First-principles data

crystal; space group; case; experiment; method; remark; surface energy per unit area [J/m²]
NiPtFe2; No. 47; (110) slab, 6.4 Å thin film; -; GGA-PBEsol; -; 2.22
FeNiAs4; R-3m; (11-20) surface, 4.1 Å film; -; DFT-LDA; doubtful: it includes the strain energy of another functional's geometry; 0.89
W2Ti; No. 12; (001) slab, 9.0 Å thin film; -; DFT-LDA; doubtful: it includes the strain energy of another functional's geometry; 3.14
B1 RbBr; -; (110) slab, 7.4 Å thin film; -; SevenNet-l3i5+D3(BJ) (machine-learned potential); -; 0.28
In; No. 220; (001) slab, 7.3 Å thin film; In (I4/mmm): mean surface energy = 0.674 J/m² (high temperature, near melting point); PET-OMat-S (machine-learned potential); -; 0.33
SnCuAg2; No. 31; (100) slab, 6.9 Å thin film; -; GGA-PBEsol; -; 0.85
WTaC; No. 156; (11-20) slab, 4.6 Å thin film; -; GGA-PBE; doubtful: it includes the strain energy of another functional's geometry; 3.48
PbBaS2; No. 166; (11-20) slab, 8.7 Å thin film; -; SevenNet-0 (machine-learned potential); -; 0.36
AlGaInP3; No. 8; (010) slab, 6.0 Å thin film; -; PET-OMat-S+D3(BJ) (machine-learned potential); -; 1.02
face-centered cubic Co; -; (111) slab, 4.1 Å thin film; Co (Fm-3m): mean surface energy = 2.282 J/m² (high temperature, near melting point); EAM (force field); -; 3.06
cristobalite SiO2; No. 92; (001) slab, 7.1 Å thin film; SiO2 (phase not stated): mean surface energy = 0.287 J/m² (surface free energy in vacuo); SevenNet-l3i5 (machine-learned potential); -; 1.90
Os; P63/mmc; (10-11) surface, 12.5 Å film; -; GGA-PBE; -; 3.50
BiNaSSe; No. 160; (11-20) slab, 6.2 Å thin film; -; SevenNet-0 (machine-learned potential); -; 0.47
FeB-type MnB; -; (001) slab, 6.1 Å thin film; -; DFT-LDA; doubtful: it includes the strain energy of another functional's geometry; 4.04
WPbS4; No. 88; (001) slab, 11.6 Å thin film; -; DFT-LDA; doubtful: it includes the strain energy of another functional's geometry; 0.28
GaCuSSe; No. 9; (010) slab, 7.7 Å thin film; -; GGA-PBE; doubtful: it includes the strain energy of another functional's geometry; 0.34
rock-salt ZrN; -; (001) slab, 15.9 Å thin film; -; PET-OMat-S (machine-learned potential); -; 1.17
monoclinic CuF2; No. 14; (010) slab, 4.6 Å thin film; -; GGA-PBEsol; -; 0.54
Pt3Hg; Pm-3m; (111) surface, 9.3 Å film; -; r²SCAN; -; 1.12
RhNiAl2; P4/mmm; (110) surface, 4.2 Å film; -; GGA-PBE; -; 1.71
ZrHfC2; No. 166; (10-10) slab, 3.8 Å thin film; -; GGA-PBEsol; -; 3.02
CdHgScNa; No. 99; (110) slab, 7.4 Å thin film; -; PET-OMat-S (machine-learned potential); -; 0.60
Mo2Nb3Ta; No. 164; (11-20) slab, 9.1 Å thin film; -; DFT-LDA; doubtful: it includes the strain energy of another functional's geometry; 2.77
Ga5As4Sb; No. 8; (010) slab, 8.3 Å thin film; -; GGA-PBE; -; 0.51